Calculated properties

The reaction Al-O + H2O → Al-OH + H-O of one molecule with one Al-O bond in Al₂SiO₅ (amorphous) (bond selected as typical, Al–O distance 1.8 Å, first shell of 4 O for the attacked Al and 3 Al for the leaving O, Al–O–Al angles involving the bond 123°, 127°) was studied in transition-state theory on r2SCAN+rVV10 (remark: not checked against measurements; a learned potential made the glass; other bonds change too; the search is unsure in glasses with a metal; the attacked bond doesn't fully break; no tunnelling or back reaction), where its log10(k/s⁻¹) at 400 °C, with the molecule already next to the bond equals 6.5, its log10 of the number of reactions per bond per second at 400 °C when equilibrated with the gas at 1 bar equals -8.2, its log10(k/s⁻¹) at 900 °C, with the molecule already next to the bond equals 9.5 and its log10 of the number of reactions per bond per second at 900 °C when equilibrated with the gas at 1 bar equals -2.8.
Within r2SCAN+rVV10 + harmonic transition-state theory on rescaled rev-vdW-DF2 geometries and vibrations, H diffusion into the stepped Mo(321) surface (hydrogen coverage 1.8 nm⁻², from the most favorable site on the surface to the most favorable one at most 2.15 Å beneath it, neglecting quantum tunneling) is found to have a log10 k (k in s⁻¹) at 200 °C of -3.7, a log10 k (k in s⁻¹) at 300 °C of -0.8 and a log10 k (k in s⁻¹) at 400 °C of 1.2.
Within rev-vdW-DF2 + harmonic transition-state theory, inward hopping of O at the Rh (111) facet (weakest-bound of 6 O adatoms per supercell (10.6 atoms/nm²), from its preferred subsurface site in the top 2.15 Å to its preferred site 2.15 to 4.3 Å below the surface, others still adsorbed) (remark: not checked against measurements) is found to have a log10 k (k in s⁻¹) at 200 °C of -8.6, a log10 k (k in s⁻¹) at 300 °C of -4.8 and a log10 k (k in s⁻¹) at 400 °C of -2.2.
Within r2SCAN+rVV10 + harmonic transition-state theory on rescaled rev-vdW-DF2 geometries and vibrations, outward diffusion of H at the Ru(0001) surface (1.7 H atoms/nm², from its most stable site up to 2.15 Å deep to that on the surface, no tunneling) (remark: almost no barrier, so only a formal rate) is found to have a log10 k (k in s⁻¹) at 200 °C of 12.8, a log10 k (k in s⁻¹) at 300 °C of 12.9 and a log10 k (k in s⁻¹) at 400 °C of 12.9.
the gas-phase reaction SiH2Cl2 → SiHCl + HCl was studied in transition-state theory on r2SCAN-D4//PBE0-D3(BJ) with Lindemann falloff (remark: the same calculation in ωB97M-V missed its lab check on main-group rates; the saddle lies below the separated products), where its log10(k_uni/s⁻¹) at 300 °C, 100 Pa N₂ buffer gas equals -12.9.
Within rev-vdW-DF2 + harmonic transition-state theory, inward diffusion of H at the Ir(111) surface (the most weakly bound atom of an adsorbed layer of 15.5 H atoms/nm² (9 per cell), with the others left on the surface, from its most stable site on the surface to that up to 2.15 Å deep, no tunneling) (remark: not checked against measurements; a lower route may have been missed; rough, as the saddle is mainly a motion of other atoms) is found to have a log10 k (k in s⁻¹) at 200 °C of 1.5, a log10 k (k in s⁻¹) at 300 °C of 3.6 and a log10 k (k in s⁻¹) at 400 °C of 5.0.
Within transition-state theory on r2SCAN+rVV10, the reaction Si-Si + HCl → Si-Cl + H-Si of one molecule with one Si-Si bond in a-SiC:H with 42 at.% H (modeled as Si₄₀C₄₄H₆₀) (at one 2.49 Å bond picked for a low product, with the attacked Si bonded to 1 H, 2 C and 1 Si, and the leaving Si to 3 C and 1 Si at angles of 98°, 107° and 135° to the bond) (remark: not checked against measurements; the glass is a bond-switching model; may be several orders of magnitude too high; the highest of 3 saddles; no tunnelling or back reaction) is found to have a log10(k/s⁻¹) at 25 °C, with the molecule already next to the bond of -17.8 and a log10 of the number of reactions per bond per second at 25 °C when equilibrated with the gas at 1 bar of -31.0.
Within RPBE + harmonic transition-state theory on rescaled rev-vdW-DF2 geometries and vibrations, migration of atomic nitrogen into the Al-terminated (001) face of θ-phase CuAl₂ (1.4 × 10¹⁴ N atoms/cm², migration from the most favorable site no deeper than 2.15 Å to the most favorable one 2.15–5 Å deep) (remark: not checked against measurements) is found to have a log10 k (k in s⁻¹) at 200 °C of 5.0, a log10 k (k in s⁻¹) at 300 °C of 6.4 and a log10 k (k in s⁻¹) at 400 °C of 7.4.
the gas-phase reaction RhO2 → Rh + O2 was studied in transition-state theory on ωB97M(2)//PBE0-D3(BJ) with Lindemann falloff (remark: the same calculation in ωB97M-V missed its lab check on main-group rates; the saddle lies below the separated products; far from the other functionals; spin-orbit coupling is treated only roughly; a ground state's spin is unsure), where its log10(k_uni/s⁻¹) at 300 °C, 100 Pa N₂ buffer gas equals -26.5.
outward diffusion of C at the Al-terminated RuAl(100) surface (1.4 C atoms/nm², from its most stable site 2.15 to 4.3 Å deep to that up to 2.15 Å deep) was studied in RPBE + harmonic transition-state theory on rescaled rev-vdW-DF2 geometries and vibrations (remark: not checked against measurements), where its log10 k (k in s⁻¹) at 200 °C equals -8.5, its log10 k (k in s⁻¹) at 300 °C equals -4.7 and its log10 k (k in s⁻¹) at 400 °C equals -2.1.
oxygen outdiffusion at the copper (110) surface (1.8 O/nm², most stable site at 2.15–4.3 Å depth → most stable site at depth ≤ 2.15 Å) was studied in rev-vdW-DF2 + harmonic transition-state theory, where its log10 k (k in s⁻¹) at 200 °C equals 8.7, its log10 k (k in s⁻¹) at 300 °C equals 9.5 and its log10 k (k in s⁻¹) at 400 °C equals 10.0.
Within transition-state theory on PBE0-D3(BJ) with Lindemann falloff, the gas-phase reaction CH3NC(CH3)NCH2 → CH3NCCH2 + CH2NH (remark: the same calculation in ωB97M-V missed its lab check on main-group rates) is found to have a log10(k_uni/s⁻¹) at 300 °C, 100 Pa N₂ buffer gas of -13.6.